CaPdSi2 [Cmcm] | r2SCAN | width of the energy range where the principal components of Re ε differ in sign 0.00 eV | absorptive part ε$_{2}$ of the interband dielectric function averaged from 800 to 2500 nm 21
LaRhBi$_{2}$ [P4/nmm] | r2SCAN+rVV10 | width of the energy range where the principal components of Re ε differ in sign 0.00 eV | absorptive part ε$_{2}$ of the interband dielectric function averaged from 800 to 2500 nm 36
Mg2Cu2Si [C2/c] | r2SCAN | width of the energy range where the principal components of Re ε differ in sign 0.00 eV | absorptive part ε$_{2}$ of the interband dielectric function averaged from 800 to 2500 nm 44
KThPt$_{2}$Sb$_{2}$ [P-3m1] | r2SCAN+rVV10 | width of the energy range where the principal components of Re ε differ in sign 0.41 eV | absorptive part ε$_{2}$ of the interband dielectric function averaged from 800 to 2500 nm 14
CaSc$_{2}$Mg [P4mm] | r2SCAN | width of the energy range where the principal components of Re ε differ in sign 0.00 eV | absorptive part ε$_{2}$ of the interband dielectric function averaged from 800 to 2500 nm 33
BaPd$_{2}$Zn$_{5}$ [Immm] | r2SCAN | width of the energy range where the principal components of Re ε differ in sign 0.00 eV | absorptive part ε$_{2}$ of the interband dielectric function averaged from 800 to 2500 nm 52
YMg$_{7}$Zn$_{5}$ [Imm2] | r2SCAN | width of the energy range where the principal components of Re ε differ in sign 0.00 eV | absorptive part ε$_{2}$ of the interband dielectric function averaged from 800 to 2500 nm 61
Y3RhZn [Fmmm] | r2SCAN | width of the energy range where the principal components of Re ε differ in sign 0.00 eV | absorptive part ε$_{2}$ of the interband dielectric function averaged from 800 to 2500 nm 40
CaRh$_{2}$Si [P6$_{3}$/mmc] | r2SCAN | width of the energy range where the principal components of Re ε differ in sign 0.00 eV | absorptive part ε$_{2}$ of the interband dielectric function averaged from 800 to 2500 nm 37
Ti$_{2}$P [P-62m] | r2SCAN | width of the energy range where the principal components of Re ε differ in sign 0.00 eV | absorptive part ε$_{2}$ of the interband dielectric function averaged from 800 to 2500 nm 42
Sr2Pd3AgIn4 [P-4m2] | r2SCAN | width of the energy range where the principal components of Re ε differ in sign 0.00 eV | absorptive part ε$_{2}$ of the interband dielectric function averaged from 800 to 2500 nm 37
Mg6Pd2Pt [P-3m1] | r2SCAN | width of the energy range where the principal components of Re ε differ in sign 0.00 eV | absorptive part ε$_{2}$ of the interband dielectric function averaged from 800 to 2500 nm 31
LaRh$_{2}$Ge$_{2}$ [P4/nmm] | r2SCAN | width of the energy range where the principal components of Re ε differ in sign 0.00 eV | absorptive part ε$_{2}$ of the interband dielectric function averaged from 800 to 2500 nm 40
Rh$_{2}$Pt$_{4}$Sb [C2/m] | r2SCAN | width of the energy range where the principal components of Re ε differ in sign 0.00 eV | absorptive part ε$_{2}$ of the interband dielectric function averaged from 800 to 2500 nm 77
Y$_{4}$Mg$_{3}$Ni$_{2}$ [P2/m] | r2SCAN | width of the energy range where the principal components of Re ε differ in sign 0.00 eV | absorptive part ε$_{2}$ of the interband dielectric function averaged from 800 to 2500 nm 36
ZrTi3Pd2 [P4mm] | r2SCAN | width of the energy range where the principal components of Re ε differ in sign 0.00 eV | absorptive part ε$_{2}$ of the interband dielectric function averaged from 800 to 2500 nm 42
SrPd$_{4}$SbAs$_{2}$ [P4/mmm] | r2SCAN | width of the energy range where the principal components of Re ε differ in sign 0.00 eV | absorptive part ε$_{2}$ of the interband dielectric function averaged from 800 to 2500 nm 24
Ca2Cu15Ag2 [R-3m] | r2SCAN | width of the energy range where the principal components of Re ε differ in sign 0.00 eV | absorptive part ε$_{2}$ of the interband dielectric function averaged from 800 to 2500 nm 30
Au$_{6}$Zn$_{6}$Ga [P6/mmm] | r2SCAN | width of the energy range where the principal components of Re ε differ in sign 0.00 eV | absorptive part ε$_{2}$ of the interband dielectric function averaged from 800 to 2500 nm 62
Ta2WMo6 [C2/m] | r2SCAN | width of the energy range where the principal components of Re ε differ in sign 0.00 eV | absorptive part ε$_{2}$ of the interband dielectric function averaged from 800 to 2500 nm 35
Mg$_{2}$NiIn$_{2}$ [Ibam] | r2SCAN | width of the energy range where the principal components of Re ε differ in sign 0.00 eV | absorptive part ε$_{2}$ of the interband dielectric function averaged from 800 to 2500 nm 46
Mg$_{4}$In$_{3}$Bi$_{2}$ [P-1] | r2SCAN+rVV10 | width of the energy range where the principal components of Re ε differ in sign 0.00 eV | absorptive part ε$_{2}$ of the interband dielectric function averaged from 800 to 2500 nm 79
CaRhP [I4$_{1}$md] | r2SCAN | width of the energy range where the principal components of Re ε differ in sign 0.00 eV | absorptive part ε$_{2}$ of the interband dielectric function averaged from 800 to 2500 nm 28
Sc$_{2}$AgAu [P4/mmm] | r2SCAN | width of the energy range where the principal components of Re ε differ in sign 0.00 eV | absorptive part ε$_{2}$ of the interband dielectric function averaged from 800 to 2500 nm 16
Mg$_{5}$HfIn$_{6}$ [Immm] | r2SCAN | width of the energy range where the principal components of Re ε differ in sign 0.00 eV | absorptive part ε$_{2}$ of the interband dielectric function averaged from 800 to 2500 nm 59
ordered CaIn$_{0.75}$Al$_{0.25}$ [P4/mmm] | r2SCAN | width of the energy range where the principal components of Re ε differ in sign 0.00 eV | absorptive part ε$_{2}$ of the interband dielectric function averaged from 800 to 2500 nm 12
TaPt [P4/mmm] | r2SCAN | width of the energy range where the principal components of Re ε differ in sign 0.00 eV | absorptive part ε$_{2}$ of the interband dielectric function averaged from 800 to 2500 nm 24
BaSn2Bi [Cmcm] | r2SCAN+rVV10 | width of the energy range where the principal components of Re ε differ in sign 0.00 eV | absorptive part ε$_{2}$ of the interband dielectric function averaged from 800 to 2500 nm 44
Zr$_{4}$MnIr$_{3}$ [I4/mmm] | r2SCAN | width of the energy range where the principal components of Re ε differ in sign 0.00 eV | absorptive part ε$_{2}$ of the interband dielectric function averaged from 800 to 2500 nm 48
Sc$_{4}$NbRh$_{5}$ [P4/mmm] | r2SCAN | width of the energy range where the principal components of Re ε differ in sign 0.00 eV | absorptive part ε$_{2}$ of the interband dielectric function averaged from 800 to 2500 nm 43
LaPdSi$_{2}$ [Cmcm] | r2SCAN | width of the energy range where the principal components of Re ε differ in sign 0.00 eV | absorptive part ε$_{2}$ of the interband dielectric function averaged from 800 to 2500 nm 26
La$_{4}$PdPt$_{2}$ [C2/m] | r2SCAN | width of the energy range where the principal components of Re ε differ in sign 0.00 eV | absorptive part ε$_{2}$ of the interband dielectric function averaged from 800 to 2500 nm 38